First-principles data

[DFT (r2SCAN)] rhombohedral Mn₃TiSe₆ [#146]: vibrational free energy F_vib at T = 50 K = 25 meV atom⁻¹, vibrational free energy F_vib at T = 100 K = 21 meV atom⁻¹, vibrational free energy F_vib at T = 200 K = -2 meV atom⁻¹, vibrational free energy F_vib at T = 298 K = -35 meV atom⁻¹, vibrational free energy F_vib at T = 600 K = -182 meV atom⁻¹, vibrational free energy F_vib at T = 1000 K = -436 meV atom⁻¹
[HSE06 with spin–orbit coupling] ZnSnAs2 [R3m]: intrinsic Seebeck coefficient along the a axis at 300 K = -36 μV/K, intrinsic Seebeck coefficient along the a axis at 600 K = -31 μV/K, intrinsic Seebeck coefficient along the a axis at 900 K = -46 μV/K, undoped thermopower at 300 K with ∇T along c = -35 μV/K, undoped thermopower at 600 K with ∇T along c = -103 μV/K, undoped thermopower at 900 K with ∇T along c = -154 μV/K
[r2SCAN+rVV10] rhombohedral CaSb₂Te₄ [#166] (remark: without LO-TO splitting): highest phonon wavenumber at q = 0 (without LO–TO splitting) = 206 1/cm
[r2SCAN with spin–orbit coupling] monoclinic Pb₃Zr₂TiO₉ [#8], holes: absolute Seebeck coefficient S(T = 900 K) at doping level N = 1e+18 cm⁻³ = 676 μV/K, absolute Seebeck coefficient S(T = 900 K) at doping level N = 1e+19 cm⁻³ = 478 μV/K, absolute Seebeck coefficient S(T = 900 K) at doping level N = 1e+20 cm⁻³ = 285 μV/K, absolute Seebeck coefficient S(T = 900 K) at doping level N = 1e+21 cm⁻³ = 130 μV/K